Computed values

Ba4TiSb4 (#137), Sn incorporated on the Sb sublattice by r2SCAN+rVV10 with HSE06 band edges → unpaired-spin count for q = 0 1, unpaired-spin count for q = -1 0.00
orthorhombic SrSnO3 (Pnma), Li on Sr's site by r2SCAN with HSE06 band edges → E(1−/0) - E_VBM 0.75 eV, E_CBM - E(1−/0) 2.78 eV
BiAl2Se4 (#126), I incorporated on the Se sublattice by DD-RSH-CAM → E(1−/1+) - E_VBM 2.54 eV, E_CBM - E(1−/1+) 0.76 eV
ZrSiO4, neutral O vacancy, zircon-type, charge 0 by CCSD(T) embedded in RPA+ (remark: this method missed its lab check) → formation energy E_f for μ = ½E(isolated O2) 6.41 eV
AgCd2GaSe4 (#121), Se vacancy defect by r2SCAN+rVV10 with HSE06 band edges → E(0/2+) - E_VBM 0.54 eV, E_CBM - E(0/2+) 0.91 eV
Zr3Ru4In (R-3m), (01-12) surface, ending in half a plane of Ru over ZrIn, 2 Ru and 2 Zr by r2SCAN → work function φ 4.08 eV
Cs3AlP2 (#14), (100) slab, outermost layer Cs, subsurface Cs, from the bulk band edges by r2SCAN+rVV10 (remark: The ionisation energy lies outside the usual range, so it may be wrong) → IP 2.03 eV
KLi2AsSe4 (#121), F incorporated on the Se sublattice by HSE06 → E(0/1+) - E_VBM 0.89 eV, E_CBM - E(0/1+) 0.90 eV, E(1−/0) - E_VBM 0.96 eV, E_CBM - E(1−/0) 0.83 eV
zinc-blende indium phosphide, interstitial Ru diffusion, q = 0, unpaired electrons: 2 by HSE06 → E_m (3D) 0.49 eV
Sc(TeO3)F (#52), N incorporated on the O sublattice, site 8e at 0.05 0.16 0.35 by HSE06 → E(0/1+) - E_VBM 1.26 eV, E_CBM - E(0/1+) 3.34 eV, E(1−/0) - E_VBM 1.47 eV, E_CBM - E(1−/0) 3.13 eV
triclinic calcium arsenate fluoride apatite, (101) slab, outermost layer a half-occupied layer of O, subsurface Ca, a half-occupied layer of O and O by r2SCAN → E_surf 0.85 J m⁻²
AgCuInGaTe4 (#82), Mg incorporated on the In sublattice by HSE06 → E(1−/0) - E_VBM 0.03 eV, E_CBM - E(1−/0) 1.08 eV
YCu7O12 (#204), (110) slab, outermost layer 2 O, subsurface O, from the bulk band edges by r2SCAN → E_vac − E_CBM 6.38 eV
AlSiSe3 (P-31m), (10-12) surface, ending in half a plane of Se over half a plane of Se, AlSi, half a plane of Se and 2 Se, from the bulk band edges by r2SCAN+rVV10 → E_vac − E_CBM 4.00 eV
Pd5ZnP (#123), (100) slab, outermost layer a half-occupied layer of Pd2Zn, subsurface Pd3P by r2SCAN → work function φ 4.55 eV
triclinic magnesium pyrovanadate, Si incorporated on the vanadium sublattice, site 2i at 0.36 0.29 0.86 by r2SCAN with HSE06 band edges → E(1−/0) - E_VBM 1.76 eV, E_CBM - E(1−/0) 2.56 eV